Simulation summary

When a pair of neutral Pd and Cd atoms in vacuum (lowest electronic state found, spin-unrestricted) is calculated with scalar-relativistic MP2 (remark: unlike r2SCAN's), the net number of unpaired spins at a separation of 1.2 Å is 0.00.
We ran scalar-relativistic r2SCAN on a pair of neutral C and Cd atoms in vacuum (lowest electronic state found, spin-unrestricted) (remark: spin-contaminated, so the true ground state's may differ) and found that its net number of unpaired spins at a separation of 2 Å is 2.
When an isolated pair of neutral Na and Ge atoms (lowest electronic state found, spin-unrestricted) is calculated with scalar-relativistic r2SCAN, the net number of unpaired spins at a separation of 0.15 Å is 1, the net number of unpaired spins at a separation of 0.2 Å is 1, the net number of unpaired spins at a separation of 0.25 Å is 1, the net number of unpaired spins at a separation of 0.3 Å is 1, the net number of unpaired spins at a separation of 0.35 Å is 1 and the net number of unpaired spins at a separation of 0.4 Å is 1.
When a pair of neutral O and Ar atoms in vacuum (lowest electronic state found, spin-unrestricted) is calculated with scalar-relativistic r2SCAN, the net number of unpaired spins at a separation of 0.8 Å is 0.00, the net number of unpaired spins at a separation of 0.9 Å is 0.00, the net number of unpaired spins at a separation of 1 Å is 0.00, the net number of unpaired spins at a separation of 1.1 Å is 0.00, the net number of unpaired spins at a separation of 1.2 Å is 0.00 and the net number of unpaired spins at a separation of 1.3 Å is 0.00.
When a pair of neutral Fe and Tl atoms in vacuum (lowest electronic state found, spin-unrestricted) is calculated with scalar-relativistic r2SCAN (remark: spin-contaminated, so the true ground state's may differ), the net number of unpaired spins at a separation of 0.9 Å is 1, the net number of unpaired spins at a separation of 1.3 Å is 1, the net number of unpaired spins at a separation of 1.4 Å is 1, the net number of unpaired spins at a separation of 1.5 Å is 1, the net number of unpaired spins at a separation of 1.6 Å is 3 and the net number of unpaired spins at a separation of 1.8 Å is 3.
When a pair of neutral F and Co atoms in vacuum (lowest electronic state found, spin-unrestricted) is calculated with scalar-relativistic MP2 (remark: unlike r2SCAN's), the net number of unpaired spins at a separation of 0.35 Å is 0.00 and the net number of unpaired spins at a separation of 0.8 Å is 0.00.
We ran scalar-relativistic r2SCAN on a pair of neutral Zr and Hg atoms in vacuum (lowest electronic state found, spin-unrestricted) and found that its net number of unpaired spins at a separation of 1.5 Å is 4, its net number of unpaired spins at a separation of 1.6 Å is 4, its net number of unpaired spins at a separation of 1.8 Å is 4, its net number of unpaired spins at a separation of 2 Å is 4, its net number of unpaired spins at a separation of 2.2 Å is 4 and its net number of unpaired spins at a separation of 2.4 Å is 4.
We ran scalar-relativistic MP2 on a pair of neutral Mn and Tc atoms in vacuum (lowest electronic state found, spin-unrestricted) (remark: less sure, as one determinant describes the pair poorly; unlike r2SCAN's) and found that its net number of unpaired spins at a separation of 2 Å is 0.00.
We ran scalar-relativistic MP2 on a pair of neutral Na and Cs atoms in vacuum (lowest electronic state found, spin-unrestricted) (remark: unlike r2SCAN's) and found that its net number of unpaired spins at a separation of 0.6 Å is 0.00.
We ran scalar-relativistic Hartree-Fock on an isolated pair of neutral Mo and In atoms (lowest electronic state found, spin-unrestricted) (remark: unlike r2SCAN's) and found that its net number of unpaired spins at a separation of 1.1 Å is 3, its net number of unpaired spins at a separation of 1.2 Å is 3, its net number of unpaired spins at a separation of 1.4 Å is 3, its net number of unpaired spins at a separation of 1.8 Å is 5, its net number of unpaired spins at a separation of 2.4 Å is 7 and its net number of unpaired spins at a separation of 2.6 Å is 7.
When a pair of neutral Nb and Ag atoms in vacuum (lowest electronic state found, spin-unrestricted) is calculated with scalar-relativistic r2SCAN, the net number of unpaired spins at a separation of 1.4 Å is 4, the net number of unpaired spins at a separation of 1.5 Å is 4, the net number of unpaired spins at a separation of 1.6 Å is 4, the net number of unpaired spins at a separation of 1.8 Å is 4, the net number of unpaired spins at a separation of 2 Å is 4 and the net number of unpaired spins at a separation of 2.2 Å is 4.
We ran scalar-relativistic r2SCAN on a pair of neutral Ti and Sr atoms in vacuum (lowest electronic state found, spin-unrestricted) (remark: spin-contaminated, so the true ground state's may differ) and found that its net number of unpaired spins at a separation of 2.2 Å is 4, its net number of unpaired spins at a separation of 2.4 Å is 4 and its net number of unpaired spins at a separation of 2.6 Å is 4.
When a pair of neutral Cr and Br atoms in vacuum (lowest electronic state found, spin-unrestricted) is calculated with scalar-relativistic MP2 (remark: unlike r2SCAN's), the net number of unpaired spins at a separation of 1.2 Å is 1, the net number of unpaired spins at a separation of 1.3 Å is 3 and the net number of unpaired spins at a separation of 1.4 Å is 3.
When an isolated pair of neutral Cr and Pt atoms (lowest electronic state found, spin-unrestricted) is calculated with scalar-relativistic r2SCAN, the net number of unpaired spins at a separation of 1.3 Å is 2, the net number of unpaired spins at a separation of 1.4 Å is 2, the net number of unpaired spins at a separation of 1.5 Å is 4, the net number of unpaired spins at a separation of 1.6 Å is 4, the net number of unpaired spins at a separation of 1.8 Å is 4 and the net number of unpaired spins at a separation of 2 Å is 4.
We ran scalar-relativistic r2SCAN on a pair of neutral Ru and Xe atoms in vacuum (lowest electronic state found, spin-unrestricted) and found that its net number of unpaired spins at a separation of 1.6 Å is 2, its net number of unpaired spins at a separation of 1.8 Å is 2, its net number of unpaired spins at a separation of 2 Å is 2, its net number of unpaired spins at a separation of 2.2 Å is 2, its net number of unpaired spins at a separation of 2.4 Å is 2 and its net number of unpaired spins at a separation of 2.6 Å is 4.
When a pair of neutral Zr and Ta atoms in vacuum (lowest electronic state found, spin-unrestricted) is calculated with scalar-relativistic ωB97M-V (remark: unlike r2SCAN's), the net number of unpaired spins at a separation of 1.8 Å is 3 and the net number of unpaired spins at a separation of 2 Å is 3.